Calculated properties

Within r2SCAN+rVV10, the reaction Cl* + H* → HCl(g) (recombinative desorption) with one atom from each of two neighbouring top atoms that aren't dimerised (GeH-Cl and GeH-H) on otherwise H-saturated Si(001)(2×1) (in-plane supercell area 2.36 nm²) (remark: the surface rearranged as it relaxed) is found to have a zero-point vibrational energy correction to the barrier height of -0.09 eV and a zero-point energy correction to the reaction energy to the separated products of -0.06 eV.

The etch step (*Ge)GeF3 + HF(g) → *GeH + GeF4(g) (HF breaking the last Ge-Ge back bond; once the site has reacted with 2 HF) on H-terminated Si0.5Ge0.5(100)-(2×1) surface with one H per dimer atom (1.22 nm² slab cell) was studied in r2SCAN+rVV10 (remark: one random arrangement of the alloy), where its zero-point energy correction to the activation barrier, relative to the adsorbed state equals -0.15 eV, its zero-point energy correction to the transition-state energy, relative to the separated reactants equals -0.08 eV, its change in zero-point energy on adsorption, before reaction equals 0.08 eV and its reaction ZPE change, ΔZPE_rxn (separated products minus separated reactants) equals 0.00 eV.

The reaction O-Hf(MeCp)2(OMe)* + H2O + H2O → O-Hf(MeCp)2(OH)* + MeOH + H2O (co-reactant's ligand exchange; following O-H* + Hf(MeCp)2Me(OMe) → O-Hf(MeCp)2(OMe)* + CH4; the grafted Hf is bonded to one O of the surface) on α-cristobalite SiO2(101) with 4.9 single Si-OH groups per nm² (in-plane supercell area 1.63 nm²) was studied in r2SCAN+rVV10, where its ΔZPE‡ (transition state minus adsorbed state) equals -0.07 eV, its zero-point energy correction to the transition-state energy relative to the separated reactants equals 0.14 eV, its zero-point correction to the co-adsorption energy of both molecules before reaction equals 0.22 eV and its difference in zero-point energy between the separated products and the separated reactants (products minus reactants) equals 0.03 eV.